Simulation summary

ZrTe<sub>2</sub>O<sub>8</sub> (C2/c) by r²SCAN -> ρ<sub>calc</sub> 5.71 g/cm^3, energy relative to the most stable decomposition products 59 meV atom⁻¹, energy of cohesion 4.66 eV per atom
In3GaSb4 (P-43m) by r2SCAN+rVV10 -> ρ<sub>calc</sub> 5.66 g/cm^3, energy relative to the most stable decomposition products 12 meV atom⁻¹, energy of cohesion 2.96 eV per atom